According to r²SCAN, NbLi8O6 in P-1, No. 2 has a largest site-resolved magnetic moment of 0.45 Bohr magnetons, a magnetization of 0.00 T and an energy advantage of parallel spin alignment over the best alternative arrangement of -4 meV per magnetic atom.

At the r2SCAN+rVV10 level, TlBa22BiTh8S56 in Cm shows a volume of 28.1 Å^3/atom.

According to r2SCAN+rVV10, the (010) surface plane of GeTa4Te4 in Pbam, No. 55 has a work function φ of 4.81 eV.

According to r²SCAN, Ti3Sc2B2C4 in P63/mmc, No. 194 has a volume of 10.6 Å^3/atom.

According to r2SCAN+rVV10, Zn3HgTe4 in Pmc21, No. 26 has a modulus of rigidity of 21 GPa and an E-modulus of 54 GPa.

At the derived from HSE06, and from the study of doping limits (r2SCAN, against HSE06's band edges) level, Al2Zn3MgAgLiO8 in P2, No. 3 shows a Fermi energy range ΔE_F between the two doping limits of 0.25 eV.

At the HSE06 level, Hf3AsN3 in P-31m, No. 162 shows an E_form of -1.45 eV atom⁻¹.

At the r2SCAN+rVV10 level, the (211) surface plane of Ga12Cs6Ge13Si4Sb5 in F-43m, No. 216 shows a surface energy γ of 0.68 J m⁻².

At the r²SCAN level, Ga4Mg3O9 in C2/m, No. 12 shows a ρ of 5.06 g cm⁻³, an energy above the convex hull of competing phases of 38 meV atom⁻¹ and a cohesive energy of 5.06 eV atom⁻¹.

At the r²SCAN level, NdMn6Ge6 in P6/mmm (remark: 4f moments left out; the magnetic order is undecided) shows a total magnetic moment per atom of 0.00 Bohr magnetons per atom.

At the r²SCAN level, a neutral missing nitrogen atom in TiLaSrN3 in C2/c, No. 15 shows a total magnetic moment change ΔM upon vacancy formation of 1 Bohr magnetons.

According to HSE06, V2Mg3O8 in Cmce, No. 64 has a calculated E_gap of 5.10 eV. Experiment gives it an optical gap of 3.85 eV (fundamental absorption boundary, optical absorption).

At the r2SCAN+D4 level, the (001) surface plane of Ta2Sb3Se2S2 in P-1, No. 2 shows a surface energy γ of 0.15 J m⁻².

According to LDA, CdIn2O4 in Pnma has a total magnetic moment per atom of 0.00 Bohr magnetons per atom.

According to r2SCAN+rVV10, the (10-1) surface plane of CdMgCa2S4 in P2/m, No. 10 has a surface energy γ of 0.58 J m⁻².

According to r²SCAN, Re3W5Ta4C8N4 in Imm2, No. 44 has a bulk modulus of 395 GPa.

At the r2SCAN+U level, MoNi4Mg14LiO20 in P21/m, No. 11 shows a volume of 9.3 Å^3/atom.

At the r²SCAN level, ThSrO3 in R3c, No. 161 shows a volume of 17.4 Å^3/atom.

At the r²SCAN level, Cu4Ru2Ba2As5 in I4/mmm, No. 139 shows a total magnetic moment per atom of 0.00 Bohr magnetons per atom.

At the r2SCAN+rVV10 level, the (20-1) surface plane of Sb7Te in C2/m, No. 12 shows a work function φ of 4.55 eV.

According to r²SCAN, Hf2KN3 in P-3m1, No. 164 has an E_form of -1.61 eV atom⁻¹.

At the r²SCAN level, Tb6N5 in R-3m, No. 166 (no spin) shows a volume of 16.7 Å^3/atom.

At the r2SCAN+rVV10 level, CsNaLa2Th5Sb8 in P2/m shows an elongation of the equilibrium morphology of 1.01, a flatness of the equilibrium crystal shape of 7.08, a fraction of the Wulff shape covered by the predominant {hkl} family of 75 %, an average surface energy of the equilibrium crystal shape of 0.25 J m⁻² and a ΔE_f (5 nm particle) of -0.962 eV atom⁻¹.

According to HSE06, W6CaO12 in R-3, No. 148 has a calculated minimum direct band gap of 2.22 eV.